{"compound": "WCl5(ads) on clean Ti(0001)", "system": "coverage 0.84 per nm², intact", "method": "rev-vdW-DF2", "remark": "the program warned about an electronic state; at best metastable, as a reacted form is lower in r2SCAN+rVV10", "shortest bond from adsorbate W to surface Ti [Å]": 2.54}